DFT results

| compound | symmetry | case | functional | remark | result |
|---|---|---|---|---|---|
| RuY3GdI5 | No. 39 | - | r2SCAN | the magnetic order is undecided | net magnetic moment μ 0.00 μ_B/atom |
| SnCoGe | No. 129 | - | r2SCAN | - | ρ_calc 8.13 g/cm3; E_hull (compound itself excluded from the hull) 273 meV per atom; atomization energy per atom 3.75 eV per atom; DOS(EF) 0.50 per eV per atom |
| AlMn3Ta2 | No. 166 | - | r2SCAN | - | maximum local moment m_max 2.65 μ_B; μ_0M_s 0.00 T; abs(P(EF)) 0.00 %; magnetic energy difference ΔE = E_other − EFM (lowest-energy other order) -130 meV per magnetic atom |
| FeSbO3 | No. 160 | - | r2SCAN+U+rVV10 | - | maximum local moment m_max 3.88 μ_B; μ_0M_s 0.00 T; magnetic energy difference ΔE = E_other − EFM (lowest-energy other order) -200 meV per magnetic atom |
| (110) Sn7InV14Nb10H2 surface | No. 65 | - | r2SCAN | - | E_surf 1.84 J/m^2 |
| HgAu3V10Nb2 | No. 47 | - | r2SCAN | - | mean atomic volume 15.5 Å^3/atom |
| Ba13Nb6Mo10O48 | C2 | - | PBEsol | - | ρ_calc 6.61 g/cm3; E_hull (compound itself excluded from the hull) 16 meV per atom; DOS(EF) 0.26 per eV per atom |
| (013) Mo3C2 surface | No. 70 | - | r2SCAN | - | work function φ 4.27 eV |
| Pd14InTe | P4/mmm | - | PBEsol+DMFT at 600 K with a fixed double counting | - | magnetic-ion share of the DMFT DOS at the gap edge where that share is smaller (0 if gapless or if a wide band sets the gap) 0.00 % |
| GaFeMnLaGe | No. 44 | - | r2SCAN | - | bulk modulus B0 83 GPa |
| CaRuInGe2 | P4/nmm | no spin | r2SCAN | - | ρ_calc 6.38 g/cm3; atomization energy per atom 4.07 eV per atom; DOS(EF) 0.471 per eV per atom |
| MgW3O8 | P2/m | - | r2SCAN+U | - | G 98 GPa; Young's modulus 253 GPa |
| CoGeS3 | No. 20 | - | r2SCAN | - | E_f -0.44 eV per atom |
| (10-13) InTi2N MAX phase surface | - | - | r2SCAN | - | work function φ 4.05 eV |
| LaCuAl | P-62m | (10-10) surface | r2SCAN+rVV10 | - | work function φ 2.71 eV |
| CoScVS4 | I-42d | - | r2SCAN+rVV10 | - | maximum local moment m_max 2.34 μ_B; μ_0M_s 0.09 T; magnetic energy difference ΔE = E_other − EFM (lowest-energy other order) -77 meV per magnetic atom |
| CuMnSc2O5 | P-6m2 | - | r2SCAN+U | the magnetic order is undecided | net magnetic moment μ 0.00 μ_B/atom |
| AlFe2ThC | No. 63 | - | r2SCAN | - | E_f -0.23 eV per atom |
| InSi3N5 | P21 | - | r2SCAN | - | E_f -0.92 eV per atom |
| Ti4Ru3Cu3 | Pnma | - | r2SCAN | - | mean atomic volume 13.7 Å^3/atom |
| Bi2Ba3 | No. 167 | - | r2SCAN+rVV10 | - | net magnetic moment μ 0.00 μ_B/atom |
| VEuNd2Se6 | No. 34 | - | r2SCAN | - | mean atomic volume 24.9 Å^3/atom |
| InCr2Si | No. 38 | - | r2SCAN | - | mean atomic volume 18.2 Å^3/atom |
| Ni2Au | P-3 | - | r2SCAN | - | mean atomic volume 12.9 Å^3/atom |
| HfCa4As4 | No. 19 | - | r2SCAN+rVV10 | - | mean atomic volume 25.2 Å^3/atom |
| RuCu2S3 | No. 29 | - | r2SCAN+rVV10 | - | calculated minimum direct band gap 0.81 eV |
| Co2Ti5B12 | No. 71 | - | r2SCAN | - | ρ_calc 5.11 g/cm3; E_hull (compound itself excluded from the hull) 24 meV per atom; atomization energy per atom 6.56 eV per atom; DOS(EF) 0.18 per eV per atom |
| GaBiCl6 | No. 8 | - | rev-vdW-DF2 | - | calculated bandgap 3.07 eV |
| ScMgSbO5 | No. 15 | - | r2SCAN+rVV10 | - | E_f -2.63 eV per atom |
| (11-2) CrVTiZrGe2 surface | No. 11 | - | r2SCAN | - | work function φ 4.23 eV |
| Cu3MnO4 | Cc | - | r2SCAN+U | - | maximum local moment m_max 4.16 μ_B; μ_0M_s 0.00 T; magnetic energy difference ΔE = E_other − EFM (lowest-energy other order) -44 meV per magnetic atom |
| ZrMgN2 | No. 166 | - | r2SCAN+rVV10 | - | G 137 GPa; Young's modulus 333 GPa |